Computed values

1. uncovered (111) face of iridium, C atom (bonded to 3 H and N; one of 8 alike) of intact adsorbed Zr(NMe2)4, adsorbed at an areal density of 0.98/nm²: r2SCAN ΔSCF on r2SCAN+rVV10 geometries (remark: its lab check passed, but had no case like this) BE(C 1s) relative to the Fermi edge with single-line experimental calibration 284.64 eV
2. α-cristobalite SiO₂(101) surface with 4.9 single silanol groups per nm², C atom (in CH3Cl3Mo; bonded to 3 H and Mo) of the adsorbed product of the step O-MoCl4* + AlMe3 → O-MoMeCl3* + AlMe2Cl (earlier: MoCl5 binds at O-H and loses Cl as HCl), adsorbed at an areal density of 0.61/nm²: PBEsol ΔSCF on r2SCAN+rVV10 geometries (remark: its lab check passed, but had no case like this; the product may have lower forms) BE(C 1s) relative to E_vac of the surface prior to adsorption (single-line experimental calibration) 290.03 eV
3. pristine (001) facet of C54-type TiSi₂, C atom (in C2H6AlCl; bonded to 3 H and Al, and to Ti of the surface; one of 2 alike) of reacted AlMe2Cl (inserted into a surface bond), adsorbed at an areal density of 0.64/nm²: RPBE ΔSCF on r2SCAN+rVV10 geometries (remark: its lab check passed, but had no case like this; the thin slab distorts; the surface is metastable, as it has a lower form; other products may be lower) BE(C 1s) relative to the Fermi edge with single-line experimental calibration 284.02 eV
4. clean amorphous InGaZnO₄, C atom (bonded to 3 H and N; one of 8 alike) of intact adsorbed Ti(NMe2)4, adsorbed at an areal density of 0.86/nm²: r2SCAN ΔSCF on r2SCAN+rVV10 geometries (remark: its lab check passed, but had no case like this; one small patch, and a learned potential made the glass; at best metastable, as a reacted form is lower) BE(C 1s) relative to E_vac of the surface prior to adsorption (single-line experimental calibration) 291.17 eV